First-principles data

Within PBEsol, FeCo5Au2N2 (No. 139) is found to have an enthalpy of mixing ΔH_mix from the Pm-3m end members Co3AuN and Fe3AuN of -9.164 meV/atom.